Computed values

Fe2Pd3Au (space group P4/mmm), (110) surface, 3.9 Å film
functional: DFT-HSE06
remark: doubtful: it includes the strain energy of another functional's geometry
surface energy: 1.4 J m-2

hexagonal gallium selenide (GaSe) (space group #187), Mg dopant on a Ga site (site 1 of 2), 1/16 substitution
functional: vdW-DF
remark: doubtful
total spin moment ms of the cell: 0.000 Bohr magnetons
max. atomic spin moment ms: 0.000 Bohr magnetons

tetragonal zirconium monosulfide (ZrS) (space group #129), Ag dopant on a Zr site, 1/16 substitution
functional: DFT-HSE06
remark: doubtful: it includes the strain energy of another functional's geometry
energy of substitution: 2.2 eV

tetragonal Zn2SrGeSi (space group #107), neutral Sr monovacancy, 25-site supercell
functional: rev-vdW-DF2
N(E) within ~0.4 eV of EF: 0.230 states/eV per atom

Pd3AuP8 (space group R-3), neutral B interstitial, 24-atom cell, from the pure elements
functional: DFT-r2SCAN
formation enthalpy: 2.4 eV

Ga4Se3S (space group Cm)
functional: PET-OMat-S+D3(BJ) (machine-learned potential)
atomic volume: 24 Å³/atom

orthorhombic CdSr2O3 (space group #71), neutral interstitial F, 30-site supercell
functional: r2SCANh
computed widest gap in the density of states around EF: 1.927 eV
computed energy gap between occupied and unoccupied states: 1.400 eV
total spin moment ms of the cell: 1 Bohr magnetons
max. atomic spin moment ms: 0.651 Bohr magnetons

tetragonal TaTi2Ge2 (space group #127), (100) slab, thickness t = 13.5 Å
functional: DFT-PBEsol
N(E) within ~0.2 eV of EF: 0.786 states/eV per atom

hexagonal tungsten tetraboride (WB4) (space group #194), (10-10) slab, thickness t = 10.2 Å
functional: DFT-r2SCAN
⟨dNN⟩: 1.805 Å
film thickness t from the outermost nuclear positions: 8.355 Å
shortest nearest-neighbor distance: 1.647 Å

tetragonal AuRhMg2 (space group #123), (110) slab, thickness t = 6.9 Å
functional: DFT-PBEsol
N(E) within ~0.2 eV of EF: 0.437 states/eV per atom

MgScCo4B4 (space group P4/mmm), neutral B-on-Co antisite, 40-atom cell, from the pure elements
functional: PET-OMat-S (machine-learned potential)
formation enthalpy: 1.6 eV

rhombohedral hafnium disulfide (HfS2) (space group #166), ultrathin sheet, 3-layer-thick film
functional: r2SCAN+D3(BJ)
electron effective mass: 0.45 mₑ

triclinic Sn5InO3F3Br3 (space group #1), dopants on nearby sites
functional: PET-OMat-S (machine-learned potential)
pairwise interaction energy ΔE_int (positive = repulsive): -0.039 eV

NiCu3 (space group P4/mmm), Mn substituting for Cu (next to 8 Cu and 4 Ni), 1 in 24
functional: DFT-r2SCAN
energy of substitution: -0.4 eV

Cu2CdGeTe4 (space group I-42m), Mo substituting for Cd, 1 in 5
functional: vdW-DF2
remark: doubtful: the moment doesn't fit the electron count, so bands are partly filled on this k-mesh
total spin moment ms of the cell: 1.495 Bohr magnetons
max. atomic spin moment ms: 0.901 Bohr magnetons

monoclinic Zn2NiY3 (space group #10)
functional: DFT-r2SCAN
lattice parameter along the a axis: 4.968 Å
cell parameter along the b axis: 3.495 Å
lattice parameter c: 7.774 Å
density ρ: 5.923 g/cm3
⟨dNN⟩: 2.966 Å
Y–neighbour distance averaged over the 14 closest atoms: 3.229 Å

cubic FeMn2Ge (space group #216), (110) slab, thickness t = 10.0 Å
functional: DFT-PBEsol
remark: doubtful
computed band gap: 0.0 eV

Rh2AgAu3Zn6 (space group I4mm)
functional: DFT-r2SCAN
K0: 140 GPa

rhombohedral Bi2MgTe4 (space group #166), ultrathin sheet, 1-layer
functional: HISS
remark: doubtful
electron effective mass: 0.12 mₑ

tetragonal TaZrAlO6 (space group #102)
functional: DFT-r2SCAN
hole effective mass (harmonic mean over directions): 1.955 mₑ

trigonal Sn2Sc6O (space group #164)
functional: DFT (LDA)
N(E) within ~0.2 eV of EF: 1.223 states/eV per atom

orthorhombic Ba2CdAsBi (space group #36), (110) slab, thickness t = 9.1 Å
functional: DFT-r2SCAN
surface energy: 0.6 J m-2

PtTiNb2S8 (space group P3m1), neutral Nb vacancy (site 1 of 2), 36-atom cell
functional: PBEsol+DMFT
largest local d moment surviving at long times in the paramagnet: 0.168 Bohr magnetons
max. instantaneous d moment: 1.671 Bohr magnetons

La5Ag4 (space group C2/m)
functional: rMS-RPBEl
remark: doubtful: it includes the strain energy of another functional's geometry
formation enthalpy: -0.2 eV per atom